When O at a subsurface interstitial site of Ir(111) (the most weakly bound atom of an adsorbed layer of 5.2 O atoms/nm² (3 per cell), with the others left on the surface, most stable site up to 2.15 Å deep) is calculated with rev-vdW-DF2, the ν_min(O) (lowest of 3 modes, fixed host) is 556 1/cm, the ν_mid(O) (middle of 3 modes, fixed host) is 570 1/cm and the highest of the three vibrational frequencies of O (host atoms fixed) is 659 1/cm. We ran rev-vdW-DF2 on an adsorbed O atom on Mo3Si(110) with Si termination (1.5 O atoms/nm², most stable site) and found that its ν_min(O) (lowest of 3 modes, fixed host) is 248 1/cm, its ν_mid(O) (middle of 3 modes, fixed host) is 361 1/cm and its highest of the three vibrational frequencies of O (host atoms fixed) is 591 1/cm.